Computed values

Within r2SCAN+rVV10//rev-vdW-DF2, the ligand dissociation step Mo(acac)2* → Mo(acac)* + acac* over Mo(321) (acac: acetylacetonate) (remark: the same calculation in rev-vdW-DF2 missed its lab check; an earlier saddle may be higher) is found to have a reaction barrier measured from the adsorbed reactant of 0.33 eV. Within r2SCAN+rVV10//rev-vdW-DF2, the dissociation step CH3C(CH2)CH2(ad) → C(CH2)3(ad) + H(ad) on the Ru(10-11) facet (tmm: trimethylenemethane) (remark: the same calculation in rev-vdW-DF2 missed its lab check) is found to have a reaction barrier measured from the adsorbed reactant of 0.47 eV.